Simulation summary

- process e⁻ + Ga(PH3) → Ga⁻ + PH3 (DEA, gas phase): ωB97M-V//ωB97X-D3(BJ) (remark: not checked against measurements; an atom's spin-orbit lowering may be too small) thermochemical threshold energy at 0 K -0.04 eV
- reaction Mo((CH3)3CN)2Cl2* → Mo(CH3C(CH2)(CH3)N)((CH3)3CN)Cl2* + H* on Mo(110): RPBE//rev-vdW-DF2 (remark: this method puts whole depositions too far uphill) reaction energy (each species adsorbed separately) -0.08 eV
- CaF2(111), top Ca atom (originally bonded to 7 F) carrying 2 Cl (the surface has 2 F fewer), 1.52 nm² cell: r2SCAN+rVV10 Bader charge of the Ca atom 1.66 e, total Bader charge of the ligands -1.62 e, outward displacement of the Ca atom 0.03 Å, length of the Ca atom's shortest bond to the surface 2.29 Å, number of the Ca atom's remaining bonds to the surface 5
- CH3CH(CH3)NC(CH2)NCH(CH3)CH3* → CH3CH(CH3)NC(CH2)NC(CH3)CH3* + H* on Ni/Si-terminated NiSi(111): r2SCAN+rVV10//rev-vdW-DF2 (remark: the same calculation in rev-vdW-DF2 missed its lab check; the barrier may be too low, as DFT didn't follow the whole path) activation barrier from the adsorbed reactant 1.32 eV
- Si2H6 adsorbed on Ir(111) precovered with 13.6 F per nm², 1.03 nm² cell: rev-vdW-DF2 (remark: an adsorbed state may be short-lived; it may split as it lands) net Bader charge on the adsorbate 0.74 e, work function change on adsorption -1.70 eV, highest harmonic wavenumber of the adsorbate 2239 cm-1
- amorphous ternary oxide containing indium and zinc in a mole ratio of 1 to 3, O atom (bonded to 3 In and 2 Zn; to 2 In and 2 Zn without the defect; 3.72 Å from the defect) at an O vacancy holding one H (charge -1; as H on metal; the missing O was bonded to 3 In and 1 Zn; nearest metals In at 1.7 Å, Zn at 2.0 Å, Zn at 2.2 Å, Zn at 2.7 Å and Zn at 3.0 Å): r²SCAN (remark: not checked against measurements; a learned potential made the glass; it may ionize in a larger cell; metals trap two of the electrons, and in HSE06 such forms are almost never as stable as charge +1; without the cell's charged background, about 0.2 eV higher per unit of positive charge; with the core hole its sign may differ) initial-state O 1s binding-energy shift (relative to its element's mean in the defect-free film) -0.20 eV, initial-state O 1s binding-energy shift (relative to the same atom without the defect) -0.08 eV
- SnO2 (P42/mnm) with Nb on 2.08% of the Sn sites (5.7×10²⁰ cm⁻³), periodic array of neutral dopants, at the undoped r2SCAN lattice, no spin-orbit coupling: TASK on r2SCAN geometries (remark: the same calculation in HSE06 missed its lab check; dopant states pin the Fermi level, so the carrier count is an estimate) Fermi level above the valence band edge 3.373 eV, rise of the absorption edge 0.824 eV, optical effective mass of the electrons 0.344 m_e, unscreened plasma energy 1.27 eV
- HN(CH3)2 adsorbed on Co(0001): r2SCAN+rVV10//rev-vdW-DF2 (remark: the same calculation in rev-vdW-DF2 missed its lab check) adsorption energy (negative if bound) -1.24 eV, formation energy (against CH4(g), NH3(g) and H2(g)) 0.87 eV
- clean Mo(110) compared with amorphous Al2O3 with an OH density of 7.2 nm⁻², initial uptake of GaCl3 after the inhibitor (dimethylamino)trimethylsilane (100 Pa; a layer with a one-molecule gap in each cell wherever it stays), gas-phase precursor at a pressure of 10 Pa: transition-state theory on optB88-vdW//r2SCAN+rVV10 (no better than guessing on published processes) (remark: r2SCAN+rVV10 missed its lab check on sticking probabilities; first steps on ideal surfaces, not a film's selectivity; one patch of a glass that a learned potential made; the slab has a lower form; this approach missed its lab check on selectivity; uptake on Mo(110) may be too high) log10 of the uptake rate on Mo(110) over that on Al2O3 (150 °C) 0.0
- bare W(110), reaction [C8H20NSi]* + HfCp(NMe2)3 → NMe2* + [C8H20NSi]Hf(C5H5)(NMe2)2* (HfCp(NMe2)3 = (cyclopentadienyl)tris(dimethylamido)hafnium) at a full inhibitor layer of butyl(dimethylamino)dimethylsilane (bound by SiMe2(nBu)(NMe2) → SiC8H20N* + ½ H2; 2.0 per nm²), less one molecule per cell,, 1.48 nm² cell: r2SCAN+rVV10 (remark: not checked against measurements) transition-state energy (relative to the separated reactants) 1.49 eV, activation barrier (from the adsorbed state) 2.47 eV, reaction energy (from the separated reactants to the adsorbed products) -0.51 eV
- non-crystalline In–Ga–Zn oxide with [In]:[Ga]:[Zn] = 1:1:2, O atom (bonded to 2 In and 2 Zn; 2.62 Å from the defect) at an O vacancy holding two H (charge +2; as one H on metal and a hydroxyl; the missing O was bonded to 3 In and 1 Zn; nearest metals Zn at 1.9 Å, In at 2.0 Å, In at 2.3 Å, In at 2.9 Å and Zn at 3.7 Å): r²SCAN (remark: such values missed their lab check; a learned potential made the glass) quadrupole coupling C_Q of ¹⁷O 2.73 MHz, field-gradient asymmetry η 0.06
- titanium mononitride (TiN) (Fm-3m, No. 225), compressive loading in the [111] direction, uniaxial stress state: r²SCAN transverse strain (perpendicular to the load and to [1-10], at 12% compressive strain) 3.6 %, transverse strain (perpendicular to the load and to [1-10], at 14% compressive strain) 4.4 %, transverse strain (perpendicular to the load and to [1-10], at 16% compressive strain) 5.3 %, transverse strain (perpendicular to the load and to [1-10], at 18% compressive strain) 6.3 %, transverse strain (perpendicular to the load and to [1-10], at 19.3% compressive strain) 7.1 %, transverse strain (perpendicular to the load and to [1-10], at 20% compressive strain) 7.6 %
- gadolinium and niobium co-doped tetragonal-phase Hf0.5Zr0.5O2 (P42/nmc), at 12.5% and 12.5% of cation sites, respectively, fully relaxed, single Hf12Zr12Gd4Nb4O64 SQS: LDA (remark: not checked against measurements) shortest edge of the pseudocubic cell 5.059 Å, middle edge of the pseudocubic cell 5.072 Å, longest edge of the pseudocubic cell 5.122 Å
- Lu–Hf pair (neutral atoms, isolated), lowest state found, referenced to the free atoms: scalar-relativistic r2SCAN (remark: not checked against measurements; lacks spin-orbit coupling, which matters here) interaction energy (1.8 Å apart) 5.244 eV, interaction energy (2 Å apart) 1.292 eV, interaction energy (2.2 Å apart) -0.469 eV, interaction energy (2.4 Å apart) -1.285 eV
- hexagonal gallium(III) nitride, defect pair of a Li atom occupying a Ga lattice site and an O atom occupying a N lattice site, lowest-energy configuration for each charge state: HSE06 (remark: not checked against measurements) transition level above the valence band top at a hydrostatic volume change of -1.5% (+1/0) 0.158 eV, transition level above the valence band top at a hydrostatic volume change of +1.5% (+1/0) 0.212 eV, transition level above the valence band top at -2% biaxial strain in the (001) plane (+1/0) 0.110 eV, transition level above the valence band top at +2% biaxial strain in the (001) plane (+1/0) 0.149 eV, transition level above the valence band top at -1% strain under uniaxial stress along [100] in the most favourable orientation (+1/0) 0.163 eV, transition level above the valence band top at +1% strain under uniaxial stress along [100] in the most favourable orientation (+1/0) 0.183 eV
- clean Pt(111), one impact of a neutral 6.8 eV Xe atom, polar angle of incidence 30°, impact parameters of 1.34 Å and 1.09 Å with respect to two first-layer Pt atoms, surface temperature 0 K, depth counted downward from the top host atom: r2SCAN molecular dynamics (remark: one trajectory, not a mean) kinetic energy of the slab (at 122.4 fs) 1.94 eV, kinetic energy of the slab (at 152.4 fs) 1.34 eV, kinetic energy of the slab (at 210.3 fs) 1.15 eV, kinetic energy of the slab (at 267.3 fs) 1.33 eV, kinetic energy of the slab (at 296 fs) 1.59 eV, kinetic energy of the slab (at 353.5 fs) 1.63 eV
- η2-CuAl: RPBE + Boltzmann transport (remark: the same calculation in r2SCAN missed its lab check) phonon-limited resistivity at 373 K (xx, along a) 8.62 μΩ cm, phonon-limited resistivity at 373 K (yy, along b) 5.92 μΩ cm, phonon-limited resistivity at 373 K (zz) 7.16 μΩ cm, phonon-limited resistivity at 373 K (xz) 0.987 μΩ cm, phonon-limited resistivity at 373 K (averaged over directions) 7.00 μΩ cm
- the gas-phase dissociation Mo(PF3)4 → Mo(PF3)3 + PF3: ωB97M-V//ωB97X-D3(BJ) (remark: not checked against measurements) bond dissociation energy at 0 K 1.44 eV
- amorphous InGaZnO4, O atom (bonded to 1 In, 1 Ga and 1 Zn at 1.84 to 2.16 Å), defect-free, quenched sample 3: LAK on r2SCAN geometries (remark: such values missed their lab check; a learned potential made the glass) quadrupole coupling C_Q of ¹⁷O 5.16 MHz
- Si(100)-(2×1), with one Cl on each dimer atom, surface Cl atom (bonded to Hf of the adsorbate; 2.1 Å above the adsorbate-free surface's top heavy atom) beside reacted HfF4 (turned into ClF4Hf (with Cl from the slab, on Si)), coverage 0.85 per nm²: PBEsol ΔSCF on r2SCAN+rVV10 geometries (remark: its lab check passed, but had no case like this; other products may be lower) core-level Cl 2p3/2 binding energy (from the vacuum level of the adsorbate-free surface, calibrated to one measured line) 204.15 eV
- low-cristobalite SiO2 (101) facet terminated by single silanols at 4.9/nm², intact adsorbed GaEt3, at a coverage of 0.61/nm²: r2SCAN on r2SCAN+rVV10 geometries shift of the vacuum level by the adsorbate (relative to the adsorbate-free surface) 0.02 eV
- the gas-phase dissociative ionization e⁻ + SiF2(NH3) → SiF(NH3) + F⁺ + 2 e⁻: r2SCAN-D4//ωB97X-D3(BJ) (remark: not checked against measurements) thermochemical threshold energy at 0 K 23.89 eV
- F-doped 180° (010) domain wall (F on the O site) in the polar orthorhombic Pca2_1 phase of Hf0.5Zr0.5O2, with the tetragonal pattern reversed and the polar layers in register, which is locally Pbca, cations ordered in planes that alternate along c, charge +1, defect at (0.25, 0.25, 0.25) of the non-polar parent's cell, 4-fold O site, one defect per 53 Å² of wall: LDA on r2SCAN+rVV10 geometries (remark: not checked against measurements; uncorrected for its images' field, which can attract the wall) binding energy to the wall (positive if they attract) 0.000 eV, size of its energy difference between the two domains 0.016 eV
- gaseous AlF(OH)2⁻, doublet, anion of: fluorodihydroxoaluminium: ωB97X-D3(BJ) lowest Hirshfeld spin population on one hydroxo ligand 0.07, highest Hirshfeld spin population on one hydroxo ligand 0.09